{"formula": "(010) Al5P3As2 surface", "sg": "Cm, No. 8", "case": "5.9 Å thick film", "xc": "r2SCAN", "computed electronic band gap [eV]": 0.7}
{"formula": "RbAgF2", "sg": "R-3m, No. 166", "xc": "HSE06", "computed electronic band gap [eV]": 4.3}